Simulation summary

an isolated pair of neutral Tc and I atoms, lowest electronic state found, classical scattering by the repulsive part of the potential, I striking Tc at rest, by laboratory energy by scalar-relativistic r2SCAN (remark: not checked against measurements) => nuclear stopping cross section (at 230 eV) 627 eV Å², nuclear stopping cross section (at 689 eV) 1200 eV Å², nuclear stopping cross section (at 2296 eV) 2200 eV Å², nuclear stopping cross section (at 6889 eV) 3580 eV Å²
pair of neutral Be and Sr atoms in vacuum, classical trajectories on the repulsive branch of the lowest potential curve found, Sr impinging on stationary Be, laboratory impact energy by scalar-relativistic r2SCAN (remark: not checked against measurements) => nuclear stopping cross section (at 1072 eV) 438 eV Å², nuclear stopping cross section (at 3217 eV) 664 eV Å², nuclear stopping cross section (at 10722 eV) 936 eV Å², nuclear stopping cross section (at 32167 eV) 1080 eV Å²
pair of neutral Cd and Sn atoms in vacuum, classical trajectories on the repulsive branch of the lowest potential curve found, Cd impinging on stationary Sn, laboratory impact energy by scalar-relativistic r2SCAN (remark: not checked against measurements) => nuclear stopping cross section (at 195 eV) 529 eV Å², nuclear stopping cross section (at 584 eV) 1040 eV Å², nuclear stopping cross section (at 1947 eV) 1940 eV Å², nuclear stopping cross section (at 5841 eV) 3170 eV Å²
pair of neutral N and Rh atoms in vacuum, classical trajectories on the repulsive branch of the lowest potential curve found, N impinging on stationary Rh, laboratory impact energy by scalar-relativistic r2SCAN (remark: not checked against measurements) => nuclear stopping cross section (at 114 eV) 56.6 eV Å², nuclear stopping cross section (at 341 eV) 107 eV Å², nuclear stopping cross section (at 1136 eV) 182 eV Å², nuclear stopping cross section (at 3408 eV) 245 eV Å²
an isolated pair of neutral Co and Kr atoms, lowest electronic state found, classical scattering by the repulsive part of the potential, Co striking Kr at rest, by laboratory energy by scalar-relativistic r2SCAN (remark: not checked against measurements) => nuclear stopping cross section (at 170 eV) 310 eV Å², nuclear stopping cross section (at 511 eV) 584 eV Å², nuclear stopping cross section (at 1703 eV) 1080 eV Å², nuclear stopping cross section (at 5110 eV) 1640 eV Å²
pair of neutral Be and Zr atoms in vacuum, classical trajectories on the repulsive branch of the lowest potential curve found, Zr impinging on stationary Be, laboratory impact energy by scalar-relativistic r2SCAN (remark: not checked against measurements) => nuclear stopping cross section (at 1112 eV) 412 eV Å², nuclear stopping cross section (at 3337 eV) 658 eV Å², nuclear stopping cross section (at 11122 eV) 957 eV Å², nuclear stopping cross section (at 33367 eV) 1140 eV Å²
pair of neutral Ne and Sb atoms in vacuum, classical trajectories on the repulsive branch of the lowest potential curve found, Ne impinging on stationary Sb, laboratory impact energy by scalar-relativistic r2SCAN (remark: not checked against measurements) => nuclear stopping cross section (at 117 eV) 98.3 eV Å², nuclear stopping cross section (at 350 eV) 178 eV Å², nuclear stopping cross section (at 1166 eV) 289 eV Å², nuclear stopping cross section (at 3497 eV) 407 eV Å²
pair of neutral P and Y atoms in vacuum, classical trajectories on the repulsive branch of the lowest potential curve found, P impinging on stationary Y, laboratory impact energy by scalar-relativistic r2SCAN (remark: not checked against measurements) => nuclear stopping cross section (at 135 eV) 205 eV Å², nuclear stopping cross section (at 405 eV) 363 eV Å², nuclear stopping cross section (at 1348 eV) 575 eV Å², nuclear stopping cross section (at 4045 eV) 819 eV Å²
an isolated pair of neutral C and Cl atoms, lowest electronic state found, classical scattering by the repulsive part of the potential, Cl striking C at rest, by laboratory energy by scalar-relativistic r2SCAN (remark: not checked against measurements) => nuclear stopping cross section (at 395 eV) 300 eV Å², nuclear stopping cross section (at 1185 eV) 474 eV Å², nuclear stopping cross section (at 3951 eV) 632 eV Å², nuclear stopping cross section (at 11854 eV) 721 eV Å²
pair of neutral Zn and Te atoms in vacuum, classical trajectories on the repulsive branch of the lowest potential curve found, Zn impinging on stationary Te, laboratory impact energy by scalar-relativistic r2SCAN (remark: not checked against measurements) => nuclear stopping cross section (at 151 eV) 298 eV Å², nuclear stopping cross section (at 454 eV) 579 eV Å², nuclear stopping cross section (at 1512 eV) 1080 eV Å², nuclear stopping cross section (at 4537 eV) 1710 eV Å²
an isolated pair of neutral Ne and Hg atoms, lowest electronic state found, classical scattering by the repulsive part of the potential, Ne striking Hg at rest, by laboratory energy by scalar-relativistic r2SCAN (remark: not checked against measurements) => nuclear stopping cross section (at 110 eV) 68.0 eV Å², nuclear stopping cross section (at 330 eV) 121 eV Å², nuclear stopping cross section (at 1101 eV) 207 eV Å², nuclear stopping cross section (at 3302 eV) 306 eV Å²
an isolated pair of neutral He and Se atoms, lowest electronic state found, classical scattering by the repulsive part of the potential, He striking Se at rest, by laboratory energy by scalar-relativistic r2SCAN (remark: not checked against measurements) => nuclear stopping cross section (at 105 eV) 13.2 eV Å², nuclear stopping cross section (at 315 eV) 19.6 eV Å², nuclear stopping cross section (at 1051 eV) 24.4 eV Å², nuclear stopping cross section (at 3152 eV) 26.4 eV Å²
pair of neutral H and As atoms in vacuum, classical trajectories on the repulsive branch of the lowest potential curve found, As impinging on stationary H, laboratory impact energy by scalar-relativistic r2SCAN (remark: not checked against measurements) => nuclear stopping cross section (at 7533 eV) 174 eV Å², nuclear stopping cross section (at 22598 eV) 226 eV Å², nuclear stopping cross section (at 75327 eV) 267 eV Å², nuclear stopping cross section (at 225981 eV) 253 eV Å²
an isolated pair of neutral S and Hf atoms, lowest electronic state found, classical scattering by the repulsive part of the potential, S striking Hf at rest, by laboratory energy by scalar-relativistic r2SCAN (remark: not checked against measurements) => nuclear stopping cross section (at 118 eV) 122 eV Å², nuclear stopping cross section (at 354 eV) 227 eV Å², nuclear stopping cross section (at 1180 eV) 397 eV Å², nuclear stopping cross section (at 3539 eV) 614 eV Å²
an isolated pair of neutral Ca and W atoms, lowest electronic state found, classical scattering by the repulsive part of the potential, W striking Ca at rest, by laboratory energy by scalar-relativistic r2SCAN (remark: not checked against measurements) => nuclear stopping cross section (at 559 eV) 689 eV Å², nuclear stopping cross section (at 1676 eV) 1300 eV Å², nuclear stopping cross section (at 5587 eV) 2390 eV Å², nuclear stopping cross section (at 16761 eV) 3750 eV Å²
pair of neutral C and Tl atoms in vacuum, classical trajectories on the repulsive branch of the lowest potential curve found, C impinging on stationary Tl, laboratory impact energy by scalar-relativistic r2SCAN (remark: not checked against measurements) => nuclear stopping cross section (at 106 eV) 32.6 eV Å², nuclear stopping cross section (at 318 eV) 57.7 eV Å², nuclear stopping cross section (at 1059 eV) 96.6 eV Å², nuclear stopping cross section (at 3176 eV) 134 eV Å²
pair of neutral Br and Ag atoms in vacuum, classical trajectories on the repulsive branch of the lowest potential curve found, Br impinging on stationary Ag, laboratory impact energy by scalar-relativistic r2SCAN (remark: not checked against measurements) => nuclear stopping cross section (at 174 eV) 389 eV Å², nuclear stopping cross section (at 522 eV) 760 eV Å², nuclear stopping cross section (at 1741 eV) 1430 eV Å², nuclear stopping cross section (at 5222 eV) 2230 eV Å²
pair of neutral C and Y atoms in vacuum, classical trajectories on the repulsive branch of the lowest potential curve found, C impinging on stationary Y, laboratory impact energy by scalar-relativistic r2SCAN (remark: not checked against measurements) => nuclear stopping cross section (at 114 eV) 59.1 eV Å², nuclear stopping cross section (at 341 eV) 103 eV Å², nuclear stopping cross section (at 1135 eV) 158 eV Å², nuclear stopping cross section (at 3405 eV) 204 eV Å²
pair of neutral Cu and Rh atoms in vacuum, classical trajectories on the repulsive branch of the lowest potential curve found, Rh impinging on stationary Cu, laboratory impact energy by scalar-relativistic r2SCAN (remark: not checked against measurements) => nuclear stopping cross section (at 262 eV) 489 eV Å², nuclear stopping cross section (at 786 eV) 936 eV Å², nuclear stopping cross section (at 2619 eV) 1740 eV Å², nuclear stopping cross section (at 7858 eV) 2870 eV Å²
pair of neutral W and Pt atoms in vacuum, classical trajectories on the repulsive branch of the lowest potential curve found, W impinging on stationary Pt, laboratory impact energy by scalar-relativistic r2SCAN (remark: not checked against measurements) => nuclear stopping cross section (at 194 eV) 509 eV Å², nuclear stopping cross section (at 583 eV) 1050 eV Å², nuclear stopping cross section (at 1942 eV) 2130 eV Å², nuclear stopping cross section (at 5827 eV) 3780 eV Å²
an isolated pair of neutral Fe and Os atoms, lowest electronic state found, classical scattering by the repulsive part of the potential, Os striking Fe at rest, by laboratory energy by scalar-relativistic r2SCAN (remark: not checked against measurements) => nuclear stopping cross section (at 441 eV) 606 eV Å², nuclear stopping cross section (at 1322 eV) 1220 eV Å², nuclear stopping cross section (at 4406 eV) 2400 eV Å², nuclear stopping cross section (at 13219 eV) 4030 eV Å²
pair of neutral Zn and In atoms in vacuum, classical trajectories on the repulsive branch of the lowest potential curve found, Zn impinging on stationary In, laboratory impact energy by scalar-relativistic r2SCAN (remark: not checked against measurements) => nuclear stopping cross section (at 157 eV) 321 eV Å², nuclear stopping cross section (at 471 eV) 619 eV Å², nuclear stopping cross section (at 1569 eV) 1110 eV Å², nuclear stopping cross section (at 4708 eV) 1780 eV Å²
pair of neutral Si and Rb atoms in vacuum, classical trajectories on the repulsive branch of the lowest potential curve found, Si impinging on stationary Rb, laboratory impact energy by scalar-relativistic r2SCAN (remark: not checked against measurements) => nuclear stopping cross section (at 133 eV) 197 eV Å², nuclear stopping cross section (at 399 eV) 329 eV Å², nuclear stopping cross section (at 1329 eV) 522 eV Å², nuclear stopping cross section (at 3986 eV) 726 eV Å²
pair of neutral Rb and Lu atoms in vacuum, classical trajectories on the repulsive branch of the lowest potential curve found, Rb impinging on stationary Lu, laboratory impact energy by scalar-relativistic r2SCAN (remark: not checked against measurements) => nuclear stopping cross section (at 149 eV) 336 eV Å², nuclear stopping cross section (at 447 eV) 629 eV Å², nuclear stopping cross section (at 1488 eV) 1170 eV Å², nuclear stopping cross section (at 4465 eV) 1950 eV Å²